According to r2SCAN meta-GGA, Y3PON4 (space group I4/mcm) has a crystal density of 5.73 g/cm³, a formation energy with respect to competing phases of -12 meV atom⁻¹ and an atomization energy per atom of 6.23 eV/atom. At the r2SCAN+rVV10 level, Bi16Te23 (space group P-3m1) shows a crystal density of 7.66 g/cm³, a formation energy with respect to competing phases of 30 meV atom⁻¹, an atomization energy per atom of 2.76 eV/atom and a N(E_F) of 0.25 per eV per atom.